Computed values

- amorphous SiO<sub>2</sub> with 4.1×10¹⁴ OH/cm², reaction O-H* + MoCp2H2 → O-MoH2(C5H5)* + CpH (MoCp2H2 = bis(cyclopentadienyl)dihydridomolybdenum), 1.45 nm² cell: r2SCAN+rVV10 (remark: one patch of a glass that a learned potential made; the reference surface relaxed to a lower form; the slab has a lower form) final-state (FS) bond length of the new Mo–O bond 1.95 angstrom
- wurtzite Al0.75Sc0.25N with Ca on 8.33% of the cation sites and Hf on 8.33% of the cation sites, stress-free, one quasi-random Al28Sc12Hf4Ca4N48 cell: r2SCAN+rVV10 (remark: this method missed its lab check) high-frequency dielectric constant perpendicular to the c axis 5.13, high-frequency relative permittivity ε<sub>∞</sub> along c 5.39
- CH<sub>3</sub>F adsorbed on Ni-terminated δ-Ni<sub>2</sub>Si(100) (axes b < a < c): rev-vdW-DF2 adsorption-induced change in zero-point energy 0.03 eV, q<sub>ads</sub> (Bader) -0.01 e, work function shift on adsorption at 1 adsorbate per 1.05 nm² -0.62 eV, top harmonic vibrational frequency of the adsorbed species 3066 cm⁻¹
- amorphous HfO<sub>2</sub> with 6.7×10¹⁴ OH/cm², reaction MoO2Cl2 → MoO2Cl* + Cl* at a full inhibitor layer of acetylacetone (enol) (bound by Hacac + OH* → C5H7O2* + H2O; 3.3 per nm²), 1.19 nm² cell, gas at 10 Pa: transition-state theory on r2SCAN+rVV10 (remark: not checked against measurements; a surface atom is drawn up, over an unknown barrier; from a constrained structure, not a true saddle; one patch of a glass that a learned potential made; the product can fall back, so it assumes a further step that takes 1 s; the top may be a constrained point on the way into the layer; with estimated vibrations) log10 of the net turnover frequency in s⁻¹ at 250 °C, neglecting competing reactions -9.6, log10 of the net turnover frequency in s⁻¹ at 400 °C, neglecting competing reactions -10.5, log10 of the net turnover frequency in s⁻¹ at 550 °C, neglecting competing reactions -11.1
- hydroxylated α-Al<sub>2</sub>O<sub>3</sub>(0001) (15.3 bridging OH/nm²), O atom (in C4H10AlO; bonded to C and Al; accepting an H bond from O) of the adsorbed product of the step O-H* + AlMe2(OiPr) → O-AlMe(OiPr)* + CH4, coverage 0.73 per nm²: PBEsol ΔSCF on r2SCAN+rVV10 geometries (remark: not checked against measurements; the product may have lower forms) ΔBE(O 1s) vs. O bonded to C and Al in AlMe2(OiPr)(g) -1.91 eV
- Ni_3 on monolayer h-BN, unreacted with the surface: r2SCAN+rVV10 (remark: this method missed its lab check) energy of the heaped or upright form less the flat-lying form -0.62 eV
- polar orthorhombic (Pca21) HfO2 with Ti on 25% of the cation sites, stress-free, one quasi-random Hf24Ti8O64 cell: DFT (LDA) (remark: not checked against measurements) ⟨ε<sub>∞</sub>⟩ 5.83
- the reaction Mo(CO)(NO)* → Mo(NO)* + CO* on Mo(111): harmonic transition-state theory on optB88-vdW//rev-vdW-DF2 (remark: the same calculation in rev-vdW-DF2 missed its lab check on barriers) 200 °C forward rate constant, log10(k/s⁻¹) 6.9, 300 °C forward rate constant, log10(k/s⁻¹) 8.0, 400 °C forward rate constant, log10(k/s⁻¹) 8.7, log10 of the backward rate constant in site⁻¹ s⁻¹ at 300 °C and unit coverages 9.7
- SiO<sub>2</sub> on Si<sub>0.75</sub>Ge<sub>0.25</sub>(001) pseudomorphic to Si, Si atom (bonded to 3 O at 1.62 to 1.65 Å and 1 Si at 2.62 Å; 1.4 Å from the defect's centre; 3.3 Å into the amorphous SiO2 from the interface) at an O vacancy (charge 0; 3.0 Å into the amorphous SiO2 from the interface) in a stack: PBEsol ΔSCF on HSE06 geometries (remark: atoms' shifts narrowly missed their lab check; one small model of the interface; the alloy is an ordered stand-in; a final state kept from drawing electrons into an empty level; the frozen core made Si's shifts 12% too large in test molecules; includes this model's interface dipole) Si 2p core-level shift relative to the mean binding energy inside defect-free Si<sub>0.75</sub>Ge<sub>0.25</sub> 3.58 eV, initial-state (IS) core-level shift ΔE<sub>IS</sub> of Si 2p, with the mean binding energy inside the defect-free Si<sub>0.75</sub>Ge<sub>0.25</sub> taken as zero 1.86 eV, Si 2p final-state shift vs. the average peak position in the interior of the pristine Si<sub>0.75</sub>Ge<sub>0.25</sub> 1.72 eV
- clean W(110), surface W atom (bonded to 10 W, and to O of the adsorbate; 0.1 Å above the adsorbate-free surface's top heavy atom; one of 2 alike) beside reacted Si(OEt)4 (split into C6H15O3Si (on W) and C2H5O (on W)), coverage 0.88 per nm²: r2SCAN on r2SCAN+rVV10 geometries (remark: other products may be lower) ground-state Bader charge of W 0.30 e, Q<sub>Bader</sub> of W (final state, incl. core-hole charge) -0.28 e
- gas-phase reaction Cr(C6H6)(CO)3 → Cr(CO)3 + C6H6: ωB97M-V//PBE0-D3(BJ) (remark: not checked against measurements; unsure, as CCSD(T) disagrees; a ground state's spin is unsure) DH_298 (bond dissociation enthalpy) 264.0 kJ mol⁻¹, G(products) − G(reactants) at 298 K and 1 bar 197 kJ mol⁻¹, G(products) − G(reactants) at 500 K and 1 bar 152 kJ mol⁻¹, G(products) − G(reactants) at 700 K and 1 bar 107 kJ mol⁻¹
- wurtzite-type GaN with magnesium substituted on 8.33% and niobium on 4.17% of the cation sites, stress-free, one quasi-random Ga42Mg4Nb2N48 cell, single domain: DFT-HSE06 (remark: not checked against measurements) stiffness coefficient C11 337 GPa, stiffness coefficient C12 129 GPa, stiffness coefficient C13 100 GPa, stiffness coefficient C33 352 GPa, stiffness coefficient C44 92 GPa
- Si<sub>28</sub>B<sub>6</sub>P<sub>4</sub>O<sub>75</sub> glass (a borophosphosilicate with Si, B and P in the atomic proportions 14:3:2), one NH3 molecule, at one cell's lowest site, centred 2.2 Å from the nearest atom of the undisturbed glass, closest contact N to B 1.69 Å: rev-vdW-DF2 on r2SCAN+rVV10 geometries (remark: not checked against measurements; the glass is a bond-switching model; a structure isn't fully relaxed) dissolution energy (referenced to the free gas, negative if favorable) -0.93 eV
- Cu<sub>2</sub>O(100) with a bridging OH density of 5.6 nm⁻², as a model of the native oxide on Cu, reaction [C4H9O3P]H* + MoCl5 → [C4H9O3P]MoCl4* + HCl at a full inhibitor layer of butylphosphonic acid (bound by BuPO3H2 + OH* → PC4H10O3* + H2O; 5.6 per nm²), 1.43 nm² cell: r2SCAN+rVV10 (remark: not checked against measurements; from a constrained structure, not a true saddle) E<sub>TS</sub> − E(separated reactants) 3.93 eV
- a-In–Ga–Zn–O with cation ratio In:Ga:Zn = 3:1:2, O atom (bonded to 1 In, 1 Ga and 1 Zn; 3.05 Å from the defect) at an O vacancy (charge 0; the missing O was bonded to 1 In and 3 Zn; nearest metals In at 1.7 Å, Zn at 2.0 Å, Zn at 2.3 Å, Zn at 2.5 Å and Zn at 3.4 Å): LAK on r2SCAN geometries (remark: such values missed their lab check; a learned potential made the glass; it may ionize in a larger cell) ¹⁷O quadrupole coupling constant (C_Q) 4.83 MHz
- Rh(CH<sub>2</sub>CHCH<sub>2</sub>)(CO)<sub>2</sub>/H<sub>2</sub>O thermal ALD process for Rh on Rh(211), doses: 10 Pa for 2 s then 100 Pa for 10 s, with 5 s purges: a mean-field microkinetic model on r2SCAN+rVV10//rev-vdW-DF2 (worse than guessing on published processes) (remark: this model missed its lab check; every site acts as a step edge in the model; the precursor already loosens a ligand as it lands; the model has no sink for the precursor's carbon, so any that stays limits growth; no sign that the precursor is stable; the slab's lower magnetic state isn't used) upper temperature limit of the ALD window (scanned from 50 to 400 °C) 400 °C